Calculated properties

crystal & case & functional & remark & peak energy of the proposed reaction pathway with respect to the adsorbed reactant [eV] \\
\hline
decomposition of adsorbed Al(CH3)F to adsorbed AlF and adsorbed CH3 on Al/Ru-terminated RuAl(110) & - & r2SCAN+rVV10//rev-vdW-DF2 & the same calculation in rev-vdW-DF2 missed its lab check; no saddle, as the path falls straight to the products; the slab's lower magnetic state isn't used & 0.02 \\
the reaction H2O2* → 2 OH* on Mo(110) precovered with 10.7 O per nm² & 1.12 nm² cell & r2SCAN+rVV10//rev-vdW-DF2 & the same calculation in rev-vdW-DF2 missed its lab check on clean surfaces' barriers; an adsorbed state may be short-lived; the layer has a lower arrangement that the search missed; no saddle, as the path falls straight to the products; the top lies below the separated reactants or products & -0.01 \\
reaction Rh(MeCp)(chd)* → Rh(chd)* + (MeCp)* on Rh(211) precovered with 1.7 (MeCp) per nm² & 1.78 nm² cell, chd: 1,3-cyclohexadiene & rev-vdW-DF2 & this method missed its lab check on clean surfaces' barriers; an adsorbed state may be short-lived; the layer has a lower arrangement that the search missed; the barrier may be far too high, as the top wasn't joined to the reactant; no saddle, as the path falls straight to the products & 0.38 \\
surface reaction Al(C2H5)2I* → Al(C2H5)I* + C2H5* on θ-phase CuAl2(101) (Al/Cu termination) & - & rev-vdW-DF2 & this method missed its lab check; a bond is so stretched that an adsorbate may be little more than its pieces; the barrier may be far too high, as the path may not begin at the reactant's lowest pose; no saddle was found on the path & 0.47 \\
the reaction Mo(CO)3* → Mo(CO)2* + CO* on Mo/Si-terminated tetragonal MoSi2(110) & - & r2SCAN+rVV10//rev-vdW-DF2 & the same calculation in rev-vdW-DF2 missed its lab check; no saddle, and the path may rise further & 0.68 \\
Al(CH3)3(a) → Al(CH3)2(a) + CH3(a) on oxygen-precovered ruthenium (0001) at 9.8 O nm⁻² & 1.02 nm² cell & RPBE//rev-vdW-DF2 & an adsorbed state may be short-lived; no saddle, as the path falls straight to the products; the reactant is unbound in this method, so this means little; the top lies below the separated reactants or products & -0.48 \\
the reaction Si3H8* → SiH3SiH2SiH2* + H* on Ni/Si-terminated NiSi(111) precovered with 0.6 iPr-dad per nm² & 1.54 nm² cell, iPr-dad: 1,4-diisopropyl-1,4-diazabutadiene & RPBE//rev-vdW-DF2 & an adsorbed state may be short-lived; getting through the layer probably has a higher barrier; no saddle, as the path falls straight to the products; the reactant is unbound in this method, so this means little & 0.18 \\